Formula	Symmetry	Method	Result
F6HgMg	R-3	r²SCAN	E above hull 103 meV per atom; cohesive energy Ec 2.93 eV per atom; ρ 5.39 g/cm³; spin-orbit-corrected formation energy per atom -2.016 eV per atom
Ag2Br8Pu	C2/m	r2SCAN+rVV10	size of the spin moment per plutonium atom with spin-orbit interaction included 3.86 μ_B